Simulation summary

Rh2NiCu5 in C2/m / PET-OMat-S (machine-learned potential) / ΔHf 0.10 eV/atom
triclinic Li₄H₁₆PN₃C₄O₁₂ in P1, No. 1 / HSE06+D3 / calculated direct band gap 7.281 eV
Pd2AuCuSn4 in P-31m / vdW-DF3-opt2 / density of states N(E) averaged over approximately EF ± 0.4 eV 0.388 states/eV per atom
orthorhombic Ni₂Co₅Cu in Cmmm, No. 65, lattice fixed to that of Pt₂Co₅Cu / DFT-r2SCAN / magnetic moment 1.38 μ_B/atom
Na2FeH4 in I4/mmm / PBEsol+DMFT / calculated energy band gap 0.00 eV
triclinic Hg₃GeO₄ in P1, No. 1 / MACE-MPA-0+D3(BJ) (machine-learned potential) / Voigt–Reuss–Hill shear modulus 11.93 GPa / VRH-averaged elastic modulus E 31.55 GPa / Hill-averaged Poisson ratio 0.323 / polycrystalline longitudinal sound velocity 2.306 km/s / aggregate shear-wave velocity VS 1.180 km/s / ΘD (elastic) 150.5 K
tetragonal Fe₂Rh₈Zn₂SnPb₃ in I4/mmm, No. 139, uniaxial strain ε = -1.6% along [001] / DFT-r2SCAN / density of states N(E) averaged over approximately EF ± 0.4 eV 0.527 states/eV per atom / spin polarization around the Fermi energy -43.65 % / maximum atom-resolved spin moment 3.416 μ_B / total energy per atom referenced to zero strain 1.386 meV per atom / stress along the uniaxial loading direction (positive for tension) -1.443 GPa
triclinic Sb₄As₂SeS₂ in P-1, No. 2, P-1 ordered phase / DFT-PBEsol / energy per atom referenced to the C2/m atomic arrangement -2.239 meV per atom
fcc Ar in Fm-3m, No. 225 / HSE06+D3 / density 1.558 g cm⁻³ [measured: density = 1.771 g/cm³ (fcc, 0 K)]
tetragonal Co₂Pt₃Ni₂ in I4mm, No. 107, uniaxial strain ε = -1.2% along [110] / SevenNet-0 (machine-learned potential) / volume 13.0 Å³/atom
tetragonal SrIr₄P₃ in P4/mmm, No. 123 / DFT-PBEsol / volume 16.6 Å³/atom
orthorhombic Ba₄ZrAgO₈ in Cmmm, No. 65 / DFT-r2SCAN / density 6.282 g cm⁻³ / average nearest-neighbor distance ⟨dNN⟩ 2.230 Å / lattice parameter along the a axis 5.922 Å / lattice parameter b 13.26 Å / lattice parameter c 5.902 Å / mean distance between the zirconium site and the 6 closest atoms 2.083 Å
monoclinic BaCoSeSO₈ in Cm, No. 8, UUD spin structure / DFT-r2SCAN (remark: doubtful) / E − E(parallel-spin start) 1.364 meV per Co atom
tetragonal PbZnSTe in I-4m2, No. 119, lattice fixed to that of PbCdSTe / r2SCAN+rVV10 / density of states N(E) averaged over approximately EF ± 0.2 eV 0.063 states/eV per atom
tetragonal Hf₄NiP in P4/mcc, No. 124 / BEEF-vdW / density of states N(E) averaged over approximately EF ± 0.4 eV 0.838 states/eV per atom
orthorhombic Ca₂AgSbS₄ in Imma, No. 74, Imma ordering, 62% unlike pairs / DFT-r2SCAN / density of states N(E) averaged over approximately EF ± 0.4 eV 0.293 states/eV per atom / energy per atom referenced to the P2/m atomic arrangement -9.693 meV per atom